Calculated properties

We ran r²SCAN+rVV10 on polar Pca2₁ HfO$_2$ containing Sc on 6.25% of cation sites together with compensating O-site vacancies on 1.56% of O sites ((111) epitaxial film, biaxial strain of -3%, alloy modelled by one Hf$_{30}$Sc$_2$O$_{63}$ SQS, spatially uniform switching where the spacer layers turn polar and the polar layers turn into spacers) and found that its mean anion–cation relative displacement is 0.585 Å and its average dynamical charge per anion along the switching path is -1.96 e.
When Si substituting for Ga near the a-HfO$_2$/a-InGa$_3$Zn$_2$O$_8$ interface (0.6 Å into the amorphous InGa3Zn2O8 from interface 2, at a site bonded to 4 O, Fermi level at the VBM of amorphous InGa3Zn2O8, against Si and α-Ga) is calculated with HSE06 (remark: one site in one model; a hybrid's energy for a metal is a doubtful reference; not checked against measurements), the defect formation energy in charge state +1 is -4.94 eV.
When Ti on Ga's site near the interface of amorphous HfO2 on amorphous InGaZnO4 (2.9 Å into the amorphous InGaZnO4 from interface 1) is calculated with TASK (remark: one site in one model; shallow levels aren't counted), the thermodynamically stable charge state for all Fermi levels in the gap of amorphous InGaZnO$_4$ is 1 e.
When Ti(N(CH3)2)3Cp adsorbed on Si-terminated C54-TiSi2(111) precovered with 8.8 Si per nm² (in-plane cell area 1.82 nm²) is calculated with optB88-vdW//rev-vdW-DF2 (remark: the same calculation in rev-vdW-DF2 missed its lab check on clean surfaces; the search may have missed a lower arrangement of the layer), the energy of formation from gaseous Ti(N(CH$_3$)$_2$)3Cp is -1.59 eV and the change in E$_{ads}$ with respect to the pristine surface (positive = less strongly bound) is -0.21 eV.
We ran r2SCAN on interstitial oxygen in low-density amorphous InGaZnO$_4$ (5.24 g/cm³) (where the defect of charge 0 is a peroxide species, first O coordinated to Ga at 1.89 Å and Zn at 2.11 Å, second to Ga at 1.93 Å and Zn at 2.18 Å, E$_F$ at the bottom of the conduction band, with respect to 1/2 O$_2$) (remark: a learned potential made the glass; not checked against measurements, and a related check on crystals missed; one site in one model; includes a lasting rearrangement of the glass) and found that its formation energy in charge state -2 is -1.40 eV.
When the reaction CH3Cl* → CH3* + Cl* on Rh(100) is calculated with harmonic transition-state theory on optB88-vdW//rev-vdW-DF2 (remark: the same calculation in rev-vdW-DF2 missed its lab check on barriers), the log10 of the forward rate constant in s⁻¹ at 200 °C is 6.6, the log10 of the forward rate constant in s⁻¹ at 300 °C is 7.8, the log10 of the forward rate constant in s⁻¹ at 400 °C is 8.6, the common logarithm of the rate constant of the back reaction in s⁻¹ per site, at 300 °C and unit coverages is -4.4 and the log10 of the reactive sticking coefficient at 300 °C is -1.6.
When Sr,Mo:HfO$_2$, orthorhombic Pbcn, 3.12% Sr + 3.12% Mo on cation sites (σ = 0, single SQS configuration, Hf$_{30}$SrMoO$_{64}$) is calculated with HSE06 on r²SCAN+rVV10 geometries (remark: not checked against measurements), the ΔE$_{HOMO}$ relative to the polar Pca2_1 phase, aligned at the anions is -0.35 eV and the E$_{CBM}$ − E$_{CBM}$(polar Pca21 phase), aligned at the anions is 0.31 eV.
We ran harmonic transition-state theory on r²SCAN+rVV10//rev-vdW-DF2 on the reaction H2O* → OH* + H* on Ir(211) precovered with 1.6 acac per nm² (1.82 nm² cell, acac: acetylacetonate) (remark: the same calculation in rev-vdW-DF2 missed its lab check on clean surfaces' barriers; the layer has a lower arrangement that the search missed; counts from the reactant's rearranged layer; the top may be too high, as its layer is in a higher form than the reactant's; the search may have missed a lower arrangement of the layer; any barrier to entering the layer is left out) and found that its log10 of the reactive uptake coefficient at 300 °C, excluding site blocking by the layer is -0.5.